DFT results

## ordered Ge0.5Sn0.5O2(010) surface [Cmmm], 13.3 Å slab
r2SCAN results
surface energy: 1.29 J/m²

## IrNi2Cu(110) surface [Pmmm], 4.2 Å slab
MACE-MPA-0 (machine-learned potential) results
surface energy: 1.75 J/m²

## Rh3Te4(001) surface [C2/m], 11.8 Å slab
AM05 results
remark: doubtful: it includes the strain energy of another functional's geometry
surface energy: 1.12 J/m²

## ZrGa2-type TiAl2(100) surface, 7.8 Å slab
PBEsol results
surface energy: 1.93 J/m²

## niobium mononitride (NbN) [I4_1md], (110) surface, 6.2 Å slab
TPSS results
remark: doubtful: it includes the strain energy of another functional's geometry
surface energy: 2.96 J/m²

## tantalum(V) oxide (Ta2O5) [Cmmm], (010) surface, 6.5 Å slab
PBE results
surface energy: 0.70 J/m²

## ilmenite magnesium metastannate(11-20) surface, 5.3 Å slab
r²SCAN+D3(BJ)-ATM results
surface energy: 1.69 J/m²

## Ir3CuCo2Al6 [P-3m1], (10-10) surface, 3.6 Å film
PBE results
surface energy: 2.13 J/m²

## V2STe2(11-20) surface [P-6m2], 7.5 Å slab
PBEsol results
surface energy: 0.56 J/m²

## rocksalt magnesia(110) surface, 6.0 Å slab
PBE+D3(BJ) results
remark: doubtful: it includes the strain energy of another functional's geometry
surface energy: 2.57 J/m²
expt.: MgO (Fm-3m): mean surface energy 1.15 J/m² (surface enthalpy, heat of solution)

## ordered Ga0.5Al0.5N(11-20) surface [P3m1], 7.9 Å slab
revPBE results
remark: doubtful: it includes the strain energy of another functional's geometry
surface energy: 1.96 J/m²

## CoNiGeSi [P21], (001) surface, 13.6 Å film
PBE results
remark: doubtful: it includes the strain energy of another functional's geometry
surface energy: 0.95 J/m²

## LiC6 [P6/mmm], (10-10) surface, 3.7 Å film
r2SCAN results
remark: doubtful: it includes the strain energy of another functional's geometry
surface energy: 3.78 J/m²

## cryolite-type Na3ScCl6(010) surface, 7.2 Å slab
RPBE results
remark: doubtful: it includes the strain energy of another functional's geometry
surface energy: 0.20 J/m²

## KSb(010) surface [P2_1/c], 7.1 Å slab
PET-OMat-S (machine-learned potential) results
surface energy: 0.23 J/m²

## SnPb2SeTe2(11-20) surface [P-3m1], 6.6 Å slab
PBEsol results
surface energy: 0.52 J/m²

## stannic oxide (SnO2) [P3_121], (0001) surface, 6.3 Å slab
PBEsol results
surface energy: 0.85 J/m²

## ordered AlP0.75As0.25(11-20) surface [R3m], 5.9 Å slab
PBE+D3(BJ) results
remark: doubtful: it includes the strain energy of another functional's geometry
surface energy: 1.13 J/m²

## InGaMgO4(11-20) surface [R3m], 5.0 Å slab
PBE results
remark: doubtful: it includes the strain energy of another functional's geometry
surface energy: 1.19 J/m²

## FePd2Ni4 [C2/m], (100) surface, 12.7 Å film
EAM (force field) results
surface energy: 1.84 J/m²

## TiMoN2(11-20) surface [P-6m2], 4.3 Å slab
PET-OMAD-S (machine-learned potential) results
surface energy: 2.33 J/m²

## ZnSnAsP [Cc], (010) surface, 8.1 Å film
WC results
remark: doubtful: it includes the strain energy of another functional's geometry
surface energy: 0.73 J/m²

## NbV2Si6(001) surface [C222], 19.3 Å slab
PBE results
surface energy: 2.18 J/m²

## tetragonal molybdenum dioxide(100) surface, 6.9 Å slab
CHGNet 0.3.0 (machine-learned potential) results
surface energy: 0.87 J/m²

## ordered In0.75Ga0.25N(11-20) surface [R3m], 8.6 Å slab
PBEsol+D3 results
remark: doubtful: it includes the strain energy of another functional's geometry
surface energy: 1.63 J/m²

## FeTaN2(11-20) surface [P-6m2], 7.4 Å slab
PBE results
surface energy: 1.67 J/m²

## Ir4Pt(110) surface [I4/m], 4.3 Å slab
PBEsol results
surface energy: 3.45 J/m²

## HgCdSeTe [R3m], (11-20) surface, 9.1 Å film
Stillinger-Weber (force field) results
surface energy: 0.56 J/m²

## HfO2 [P42/nmc], (100) surface, 5.4 Å film
PBE results
surface energy: 1.72 J/m²

## PdNiSi2(010) surface [P2_1/m], 10.1 Å slab
LDA results
surface energy: 1.94 J/m²

## Sn2Ge3S2Te3 [Cm], (010) surface, 6.2 Å film
PBEsol results
surface energy: 0.44 J/m²

## tungsten dinitride (WN2) [P6_3/mmc], (11-20) surface, 8.7 Å slab
PBE results
remark: doubtful: it includes the strain energy of another functional's geometry
surface energy: 3.43 J/m²